Calculated properties

[PBEsol on r²SCAN+rVV10 geometries] vacuum-separated ZrO2 (101) slab containing 6 cation planes and constructed from the tetragonal structure (space group P42/nmc), indexed on a 3.6 × 3.6 × 5.2 Å cell, with 2 H2O taken up on each face, doped with 2 Y for Zr and 1 O vacancy per 45 Å² cell, dopants in the second cation layer (remark: not checked against measurements; includes a lasting rearrangement of the host; sensitive to the arrangement of H): change on doping in the vacuum-level step (face near the dopants minus far face) = -0.65 eV
[r²SCAN on r²SCAN+rVV10 geometries] Pca2_1 ZrO2 (001) slab in vacuum (6 cation layers), c-axis polarization, (1×2) surface cell, passivated with 2 OH⁻ at the positive polar face and 2 H⁺ at the negative polar face, 1 La on Zr sites plus 1 H interstitials in a 53 Å² cell, dopants in the top cation layer at the positive polar face (remark: not checked against measurements; sensitive to the arrangement of H): change on doping in the vacuum-level step (polarization's positive face minus polarization's negative face) = -0.29 eV